Computed values

Formula & Space group & System & Theory & Remark & Result \\
\hline
amorphous InGaZnO4 of low density (5.53 g/cm³) & - & O atom (bonded to 1 In and 2 Zn; 3.40 Å from the defect) at an O vacancy holding one H (charge -1; as H on metal; the missing O was bonded to 2 In, 1 Ga and 1 Zn; nearest metals Zn at 1.6 Å, In at 2.0 Å, In at 2.7 Å, Ga at 3.3 Å and Zn at 3.4 Å) & DFT (r2SCAN) & not checked against measurements; a learned potential made the glass; metals trap two of the electrons, and in HSE06 such forms are almost never as stable as charge +1; includes a lasting rearrangement of the glass; without the cell's charged background, about 0.2 eV higher per unit of positive charge; with the core hole its sign may differ & initial-state O 1s core-level binding energy shift relative to the O average in the defect-free film -0.46 eV; initial-state ΔBE(O 1s) vs. the same atom without the defect -0.52 eV \\
Ru(0001), with a quarter layer of O in hcp hollows (2×2) & - & surface O atom (bonded to 3 Ru, and to Ru of the adsorbate; 0.2 Å above the adsorbate-free surface's top heavy atom) beside the adsorbed product of the step RuCp2 → Ru(C5H5)* + C5H5*, coverage 0.99 per nm² & PBEsol ΔSCF on r2SCAN+rVV10 geometries & its lab check passed, but had no case like this; the product may have lower forms & Fermi-referenced O 1s XPS binding energy calibrated to a single measured peak 531.26 eV \\
CCN* on mixed Ru/Si-terminated RuSi(110) (CsCl structure) & - & - & optB88-vdW//rev-vdW-DF2 & the same calculation in rev-vdW-DF2 missed its lab check & energy of formation from CH4(g), NH3(g) and H2(g) 4.42 eV \\
Si–O bond-breaking reaction of the SiO2 model cluster Si(OSiH3)3-OH with HF and HCl in water & - & 3 additional explicit water molecules, 1 M preassociated etchant, alternative associative pathway, not the lowest path found & r2SCAN-D4/SMD//B3LYP-D4 & this method missed its lab check & largest free energy barrier at 25 °C measured from the reactants or any preceding minimum 64.4 kJ/mol \\
epsilon-Ti2N & P42/mnm & DFT-r2SCAN optimised crystal structure & LAK & - & ρλ along the a axis at constant λ 20.6 ×10⁻¹⁶ Ω m²; (ρ₀λ)_c, constant mean free path 7.32 ×10⁻¹⁶ Ω m²; constant-mean-free-path ρλ (harmonic mean over the three principal axes) 12.8 ×10⁻¹⁶ Ω m² \\
rhombohedral Cu9S5 & - & DFT-r2SCAN optimised crystal structure & hybrid DFT (HSE06) & - & Fermi velocity averaged over the Fermi surface 3.77 ×10⁵ m/s \\
wurtzite ZnO & P63mc & F on O's site next to N on O's site, in its lowest form at each charge & hybrid DFT (HSE06) & its two charges lie on unlike sites or axes; not checked against measurements & (+/0) donor level above the valence band 0.99 eV; pressure coefficient of ε(+1/0) − EV -8 meV/GPa; ∂(E_CBM − ε(+1/0))/∂P 25 meV/GPa \\
free pair of neutral oxygen and iron atoms & - & lowest-energy state found, with respect to the isolated atoms & scalar-relativistic ωB97M-V & not checked against measurements & interatomic potential energy U(r) at r = 0.9 Å 35.09 eV; interatomic potential energy U(r) at r = 1 Å 19.08 eV; interatomic potential energy U(r) at r = 1.1 Å 9.412 eV; interatomic potential energy U(r) at r = 1.2 Å 3.099 eV; interatomic potential energy U(r) at r = 1.3 Å -0.739 eV; interatomic potential energy U(r) at r = 1.4 Å -2.768 eV \\
reaction Ti(CH3CH(CH3)O)* → Ti(CH3C(CH3)O)* + H* on Al-terminated Al3Ti(110) & - & - & optB88-vdW//rev-vdW-DF2 & the same calculation in rev-vdW-DF2 missed its lab check; the barrier may be too low, as DFT didn't follow the whole path & forward barrier Ea,fwd, referenced to the adsorbed reactant 0.87 eV \\
a-InGaZnO (In:Ga:Zn = 2:1:2) & - & Zn atom (bonded to 4 O; 2.96 Å from the defect) at an O vacancy holding two H (charge +2; as one H on metal and a hydroxyl; the missing O was bonded to 2 In and 2 Zn; nearest metals In at 2.2 Å, In at 2.6 Å, Zn at 2.7 Å, Zn at 3.0 Å and In at 3.8 Å) & LAK on r2SCAN geometries & such values missed their lab check; a learned potential made the glass; the structure isn't a minimum in HSE06 & ⁶⁷Zn NMR quadrupolar coupling parameter C_Q 26.3 MHz \\
[FeCl2(H2O)4]⁺(aq) + Cl⁻(aq) ⇌ [FeCl3(H2O)3](aq) + H2O & - & - & LC-ωPBE-D3(BJ)/SMD//B3LYP-D4 with no outer waters & the same calculation in ωB97M-V/SMD missed its lab check; the method's mean absolute error on like measurements is 8.8 log units & log₁₀ K_bind (25 °C) 10.6 \\
product adduct of the vapor-phase abstraction step TiBr4 + SiH3 → TiBr3 + SiH3Br & - & total electron spin 1/2 & ωB97X-D3(BJ) & - & entropy change from the isolated reactants at 298 K and 1 bar -122.0 J/(mol K); Hirshfeld charge of the first reactant fragment -0.20 e; net spin population (α − β) on the first reactant moiety 0.99 \\